Computed values

crystal  symmetry  system  method  theoretical smallest direct gap [eV]  measured
SnSi3C4  P3m1  +3% biaxial strain in the (0001) plane, other dimensions held  LAK  3.311  -
Cd4S3Se  Cm  at 2 GPa  HSE06@PBE  1.813  -
Li2ZnTiH8  No. 2  -  PBE0  3.140  -
GeSi3  R3m  +1.2% biaxial strain in the (0001) plane  GW (G₀W₀@PBE)  1.424  -
SrPbTiSnO6  Pmmm  -  PW91  2.521  -
NaAgLi2H8N4  No. 5  +3.6% [001] uniaxial strain  GGA-PBEsol  2.767  -
InGaAl4P6  No. 21  -1.5% [010] uniaxial strain  GLLB-SC  2.792  -
Zn2SSe  No. 31  -0.8% equibiaxial strain in (010)  vdW-DF-cx  1.643  -
W2STe3  No. 156  -  HSE06@PBE  1.101  -
Ga2S2Se  No. 44  -  GGA-PBEsol  0.718  -
willemite-II silicon nitride  -  -4.5% equibiaxial strain in (110)  PBE+D3(BJ)  3.803  unstrained Si3N4 (γ, spinel, Fd-3m): band gap = 5.05 eV (direct)
AgAuF4 (silver tetrafluoroaurate)  No. 140  -2% equibiaxial strain in (001)  PBEsol+D3(BJ)  0.897  -
HfNI (hafnium nitride iodide)  -  nanosheet, biaxially strained in plane by +2%  GGA-PBEsol  2.011  -
CuIn2PS2  I-4m2  at 3 GPa  HSE  1.139  -
MoO2Br2 (molybdenum dibromide dioxide)  -  nanosheet, biaxially strained in plane by -0.5%  HSE06@PBE  2.631  -
HgGaS2Cl  No. 10  -  LDA  0.709  -